1. TiMnIrRu (P-43m): PET-OMat-S (machine-learned potential) isotropic shear modulus μ (Hill approximation) 88.94 GPa, Young's modulus E in the Hill approximation 233.6 GPa, highest zone-center phonon frequency of the computed cell 322.2 cm⁻¹, ΔE relative to the F-43m configuration 13.95 meV/atom, Poisson's ratio (Voigt–Reuss–Hill average) 0.313, polycrystalline longitudinal sound velocity 5.351 km s⁻¹
2. La6Cu2ZnAg3 (I4mm): SevenNet-l3i5 (machine-learned potential) isotropic shear modulus μ (Hill approximation) 14.82 GPa, Young's modulus E in the Hill approximation 40.44 GPa, c11 71.75 GPa, c12 34.33 GPa, c13 42.64 GPa, c33 66.03 GPa
3. Cu2GeS2Te (Imm2): SG4 isotropic shear modulus μ (Hill approximation) 30.09 GPa, Young's modulus E in the Hill approximation 79.69 GPa, Poisson's ratio (Voigt–Reuss–Hill average) 0.324, polycrystalline longitudinal sound velocity 4.651 km s⁻¹, transverse wave speed c_T in a polycrystalline solid 2.373 km s⁻¹, Θ_D (elastic) 290.3 K
4. La2MnRu3As4 (P-4m2): SevenNet-0 (machine-learned potential) isotropic shear modulus μ (Hill approximation) 19.01 GPa, Young's modulus E in the Hill approximation 53.75 GPa, c11 130.4 GPa, c12 80.61 GPa, c13 95.28 GPa, c33 137.2 GPa
5. Be2PN3 (Cmc2_1): PET-OMat-S (machine-learned potential) isotropic shear modulus μ (Hill approximation) 178.9 GPa, Young's modulus E in the Hill approximation 420.7 GPa, Poisson's ratio (Voigt–Reuss–Hill average) 0.176, polycrystalline longitudinal sound velocity 11.97 km s⁻¹, transverse wave speed c_T in a polycrystalline solid 7.509 km s⁻¹, Θ_D (elastic) 1234 K
6. SrIrRu (Imma): SevenNet-0 (machine-learned potential) isotropic shear modulus μ (Hill approximation) 30.98 GPa, Young's modulus E in the Hill approximation 86.28 GPa, Poisson's ratio (Voigt–Reuss–Hill average) 0.393, polycrystalline longitudinal sound velocity 4.026 km s⁻¹, transverse wave speed c_T in a polycrystalline solid 1.694 km s⁻¹, Θ_D (elastic) 211.8 K
7. Pd5Ni4 (Immm): MEAM (force field) isotropic shear modulus μ (Hill approximation) 61.69 GPa, Young's modulus E in the Hill approximation 166.9 GPa, Poisson's ratio (Voigt–Reuss–Hill average) 0.352, polycrystalline longitudinal sound velocity 5.042 km s⁻¹, transverse wave speed c_T in a polycrystalline solid 2.407 km s⁻¹, Θ_D (elastic) 340.3 K
8. Hf2WS5Te (P3m1): r2SCAN+rVV10 isotropic shear modulus μ (Hill approximation) 26.73 GPa, Young's modulus E in the Hill approximation 65.23 GPa, c11 129.4 GPa, c12 26.90 GPa, c13 12.39 GPa, c33 42.08 GPa
9. Zr4Ni4LiAg (P4/mbm): PET-OMat-S (machine-learned potential) isotropic shear modulus μ (Hill approximation) 41.14 GPa, Young's modulus E in the Hill approximation 110.1 GPa, highest zone-center phonon frequency of the computed cell 371.2 cm⁻¹, ΔE relative to the P4/m configuration -2.594 meV/atom, Poisson's ratio (Voigt–Reuss–Hill average) 0.339, polycrystalline longitudinal sound velocity 4.870 km s⁻¹
10. Pd2Li13 (P-1): PET-OMat-S (machine-learned potential) isotropic shear modulus μ (Hill approximation) 7.28 GPa, Young's modulus E in the Hill approximation 19.37 GPa, Poisson's ratio (Voigt–Reuss–Hill average) 0.331, polycrystalline longitudinal sound velocity 3.833 km s⁻¹, transverse wave speed c_T in a polycrystalline solid 1.928 km s⁻¹, Θ_D (elastic) 249.7 K
11. Mn7CuO8 (P4/mmm): MACE-MPA-0 (machine-learned potential) (remark: not the ground state) isotropic shear modulus μ (Hill approximation) 41.30 GPa, Young's modulus E in the Hill approximation 113.5 GPa, c11 190.7 GPa, c12 144.5 GPa, c13 139.7 GPa, c33 150.8 GPa
12. Hg3MgS2Se2 (Cmm2): DFT (r2SCAN) isotropic shear modulus μ (Hill approximation) 14.57 GPa, Young's modulus E in the Hill approximation 40.08 GPa, Poisson's ratio (Voigt–Reuss–Hill average) 0.376, polycrystalline longitudinal sound velocity 3.343 km s⁻¹, transverse wave speed c_T in a polycrystalline solid 1.493 km s⁻¹
13. Pb6SiGeO2 (P4/mmm): DFT-PBEsol isotropic shear modulus μ (Hill approximation) 22.22 GPa, Young's modulus E in the Hill approximation 59.68 GPa, c11 114.4 GPa, c12 38.84 GPa, c13 37.41 GPa, c33 112.8 GPa
14. AlB4N3As2 (R3m): PET-MAD-S 1.6 (machine-learned potential) isotropic shear modulus μ (Hill approximation) 63.45 GPa, Young's modulus E in the Hill approximation 171.1 GPa, c11 246.9 GPa, c12 191.8 GPa, c13 87.26 GPa, c33 484.8 GPa
15. Ba5Sb2OTe (P4/mmm): DFT-PBEsol isotropic shear modulus μ (Hill approximation) 19.78 GPa, Young's modulus E in the Hill approximation 50.09 GPa, c11 70.82 GPa, c12 21.42 GPa, c13 18.45 GPa
16. Y2ZrP3 (P-3m1): MACE-MPA-0 (machine-learned potential) isotropic shear modulus μ (Hill approximation) 72.46 GPa, Young's modulus E in the Hill approximation 176.2 GPa, c11 191.4 GPa, c12 46.71 GPa, c13 68.52 GPa, c33 179.2 GPa